First-principles data

## RuIr3 (space group I4/mmm)
DFT (r2SCAN) results
E_form: -0.04 eV per atom

## Pt7 Zr1 (space group I4/mmm)
DFT (r2SCAN) results
E_form: -0.57 eV per atom

## Ba6AsS4 (space group Cmcm)
r2SCAN+rVV10 results
E_form: -2.06 eV per atom

## Ag1 Br4 Hg1 Li1 (space group Imma)
r2SCAN+rVV10 results
E_form: -0.82 eV per atom

## Pb1 Ta1 Ti2 (space group P4/mmm)
DFT (r2SCAN) results
E_form: -0.10 eV per atom

## Ag1 Ti2 Zn1 (space group P4/mmm)
DFT (r2SCAN) results
E_form: -0.10 eV per atom

## Cl7 Pu1 Rb3 (space group Cm)
r2SCAN+rVV10 results
E_form: -2.23 eV per atom

## Sb3 Tm5 (space group Pnma)
r2SCAN+rVV10 results
E_form: -1.05 eV per atom

## ordered Rb₂Se₀.₅S₀.₅ (space group P4/mmm)
r2SCAN+rVV10 results
E_form: -1.24 eV per atom

## La1 Pd1 Si1 Zn2 (space group Imm2)
DFT (r2SCAN) results
E_form: -0.65 eV per atom

## Al3 In4 Mg1 Sr2 (space group P-4m2)
DFT (r2SCAN) results
E_form: -0.35 eV per atom

## Cs2 F8 Np1 Rb1 (space group I-4m2)
DFT (r2SCAN) results
E_form: -3.38 eV per atom